Computed values

TiHfAu [P-3m1]
functional: GGA-PBEsol
ρλ perpendicular to the c-axis: 13.12 10⁻¹⁶ Ω m²
ρλ along the c-axis: 10.65 10⁻¹⁶ Ω m²
Voigt-Reuss-Hill Poisson ratio ν_VRH: 0.390
aggregate compressional wave velocity VP: 3.716 km/s
polycrystalline shear wave velocity: 1.578 km/s
Debye temperature derived from elastic moduli: 204.1 K

YC [R-3m]
functional: GGA-PBEsol
ρλ perpendicular to the c-axis: 8.771 10⁻¹⁶ Ω m²
ρλ along the c-axis: 74.35 10⁻¹⁶ Ω m²

CuTaN2 [P4/mmm]
functional: GGA-PBEsol
ρλ perpendicular to the c-axis: 7.816 10⁻¹⁶ Ω m²
ρλ along the c-axis: 7.183 10⁻¹⁶ Ω m²

rhombohedral C1 Sb1 Zr2 [R-3m, rhombohedral]
functional: r²SCAN
ρλ perpendicular to the c-axis: 9.538 10⁻¹⁶ Ω m²
ρλ along the c-axis: 27.29 10⁻¹⁶ Ω m²

hexagonal Hf1 Zn2 [P6/mmm, hexagonal]
functional: r²SCAN
ρλ perpendicular to the c-axis: 11.91 10⁻¹⁶ Ω m²
ρλ along the c-axis: 10.11 10⁻¹⁶ Ω m²

rhombohedral Ag1 Mg1 Pd1 Sr1 [R3m, rhombohedral]
functional: r²SCAN
ρλ perpendicular to the c-axis: 14.26 10⁻¹⁶ Ω m²
ρλ along the c-axis: 22.28 10⁻¹⁶ Ω m²

hexagonal Nb1 S1 [P-6m2, hexagonal]
functional: GGA-PBEsol
ρλ perpendicular to the c-axis: 9.359 10⁻¹⁶ Ω m²
ρλ along the c-axis: 6.020 10⁻¹⁶ Ω m²

tetragonal Ag1 Au2 Cu1 [P4/mmm, tetragonal]
functional: r²SCAN
ρλ perpendicular to the c-axis: 7.861 10⁻¹⁶ Ω m²
ρλ along the c-axis: 11.41 10⁻¹⁶ Ω m²

La2PSe [P4/mmm], on the lattice of La2AsSe
functional: r²SCAN
ρλ perpendicular to the c-axis: 20.65 10⁻¹⁶ Ω m²
ρλ along the c-axis: 21.28 10⁻¹⁶ Ω m²

tetragonal Ca2 La1 Sc1 [P4mm, tetragonal], in the unit cell of Ca2LaY
functional: GGA-PBEsol
ρλ perpendicular to the c-axis: 36.80 10⁻¹⁶ Ω m²
ρλ along the c-axis: 43.00 10⁻¹⁶ Ω m²

rhombohedral La1 Lu1 S2 [R-3m, rhombohedral]
functional: r²SCAN+rVV10
ρλ perpendicular to the c-axis: 14.27 10⁻¹⁶ Ω m²
ρλ along the c-axis: 16.40 10⁻¹⁶ Ω m²

rhombohedral Hf1 N1 S1 Ti1 [R3m, rhombohedral]
functional: r²SCAN
ρλ perpendicular to the c-axis: 10.13 10⁻¹⁶ Ω m²
ρλ along the c-axis: 8.535 10⁻¹⁶ Ω m²

tetragonal Hf1 Mo1 Pd1 Zr1 [P4mm, tetragonal]
functional: r²SCAN
ρλ perpendicular to the c-axis: 11.02 10⁻¹⁶ Ω m²
ρλ along the c-axis: 16.74 10⁻¹⁶ Ω m²

tetragonal Pt2 Rh1 [I4/mmm, tetragonal]
functional: r²SCAN
ρλ perpendicular to the c-axis: 3.429 10⁻¹⁶ Ω m²
ρλ along the c-axis: 3.853 10⁻¹⁶ Ω m²

tetragonal Ga1 Mg1 Ta1 Zn1 [I-4m2, tetragonal], in the unit cell of TaZnGaAl
functional: r²SCAN
ρλ perpendicular to the c-axis: 12.95 10⁻¹⁶ Ω m²
ρλ along the c-axis: 8.635 10⁻¹⁶ Ω m²

tetragonal As2 Mo1 Si2 Ta1 [P4mm, tetragonal]
functional: GGA-PBEsol
ρλ perpendicular to the c-axis: 17.80 10⁻¹⁶ Ω m²
ρλ along the c-axis: 21.24 10⁻¹⁶ Ω m²
Voigt-Reuss-Hill Poisson ratio ν_VRH: 0.243
aggregate compressional wave velocity VP: 6.120 km/s
polycrystalline shear wave velocity: 3.567 km/s
Debye temperature derived from elastic moduli: 473.2 K

HfZrCu [I4mm]
functional: r²SCAN
ρλ perpendicular to the c-axis: 15.23 10⁻¹⁶ Ω m²
ρλ along the c-axis: 28.88 10⁻¹⁶ Ω m²

L11 PdAg [R-3m]
functional: revTPSS
ρλ perpendicular to the c-axis: 7.890 10⁻¹⁶ Ω m²
ρλ along the c-axis: 13.70 10⁻¹⁶ Ω m²

tetragonal Ga1 Hf1 Ru2 [P4/mmm, tetragonal]
functional: r²SCAN
ρλ perpendicular to the c-axis: 12.87 10⁻¹⁶ Ω m²
ρλ along the c-axis: 8.867 10⁻¹⁶ Ω m²

tetragonal Ti1 Zn1 Zr1 [P4/nmm, tetragonal]
functional: GGA-PBEsol
ρλ perpendicular to the c-axis: 8.604 10⁻¹⁶ Ω m²
ρλ along the c-axis: 21.79 10⁻¹⁶ Ω m²
Voigt-Reuss-Hill Poisson ratio ν_VRH: 0.342
aggregate compressional wave velocity VP: 5.059 km/s
polycrystalline shear wave velocity: 2.479 km/s
Debye temperature derived from elastic moduli: 318.9 K

tetragonal Al2 Cu1 Pt1 [I-4m2, tetragonal]
functional: r²SCAN
ρλ perpendicular to the c-axis: 12.42 10⁻¹⁶ Ω m²
ρλ along the c-axis: 21.32 10⁻¹⁶ Ω m²

Ca2LaNi [P4mm]
functional: r²SCAN
ρλ perpendicular to the c-axis: 19.50 10⁻¹⁶ Ω m²
ρλ along the c-axis: 24.58 10⁻¹⁶ Ω m²

rhombohedral Mg1 N1 Sc2 [R-3m, rhombohedral]
functional: r²SCAN
ρλ perpendicular to the c-axis: 13.87 10⁻¹⁶ Ω m²
ρλ along the c-axis: 29.61 10⁻¹⁶ Ω m²

Sc2GeTe [R3m]
functional: r²SCAN
ρλ perpendicular to the c-axis: 81.97 10⁻¹⁶ Ω m²
ρλ along the c-axis: 53.21 10⁻¹⁶ Ω m²

hexagonal Ba1 Ge2 Sn3 [P6/mmm, hexagonal]
functional: GGA-PBEsol
ρλ perpendicular to the c-axis: 17.36 10⁻¹⁶ Ω m²
ρλ along the c-axis: 11.11 10⁻¹⁶ Ω m²
Voigt-Reuss-Hill Poisson ratio ν_VRH: 0.383
aggregate compressional wave velocity VP: 3.133 km/s
polycrystalline shear wave velocity: 1.365 km/s
Debye temperature derived from elastic moduli: 152.0 K

tetragonal As1 Ti1 [P4/nmm, tetragonal]
functional: GGA-PBEsol
ρλ perpendicular to the c-axis: 9.772 10⁻¹⁶ Ω m²
ρλ along the c-axis: 28.98 10⁻¹⁶ Ω m²

tetragonal Ag1 In1 Ti1 Zn1 [P4mm, tetragonal]
functional: r²SCAN
ρλ perpendicular to the c-axis: 13.39 10⁻¹⁶ Ω m²
ρλ along the c-axis: 18.11 10⁻¹⁶ Ω m²

tetragonal Cu3 Ge1 [I4/mmm, tetragonal]
functional: GGA-PBEsol
ρλ perpendicular to the c-axis: 8.638 10⁻¹⁶ Ω m²
ρλ along the c-axis: 11.92 10⁻¹⁶ Ω m²
energy relative to the Pm-3m phase: 0.34 meV per atom

tetragonal Ir3 Ru1 [I4/mmm, tetragonal]
functional: GGA-PBEsol
ρλ perpendicular to the c-axis: 3.878 10⁻¹⁶ Ω m²
ρλ along the c-axis: 4.036 10⁻¹⁶ Ω m²

PdNiSi2 [P4/mmm], on the lattice of PdNiGa2
functional: r²SCAN
ρλ perpendicular to the c-axis: 9.376 10⁻¹⁶ Ω m²
ρλ along the c-axis: 10.25 10⁻¹⁶ Ω m²

CaPtCu4 [P-6m2]
functional: GGA-PBEsol
ρλ perpendicular to the c-axis: 15.75 10⁻¹⁶ Ω m²
ρλ along the c-axis: 13.07 10⁻¹⁶ Ω m²
Voigt-Reuss-Hill Poisson ratio ν_VRH: 0.312
aggregate compressional wave velocity VP: 4.660 km/s
polycrystalline shear wave velocity: 2.437 km/s
Debye temperature derived from elastic moduli: 328.4 K

cubic Hf3 Sn1 [Pm-3m, cubic]
functional: r²SCAN
ρλ perpendicular to the c-axis: 16.46 10⁻¹⁶ Ω m²
ρλ along the c-axis: 16.29 10⁻¹⁶ Ω m²